Simulation summary

crystal  space group  theory  remark  E_mix (ref. Ta₆FeAl₂ and Ta₆FeGa₂, both P6̄2m) [meV/atom]
Ta₆FeAlGa  P6̄  AM05  doubtful: it includes the strain energy of another functional's geometry  0.309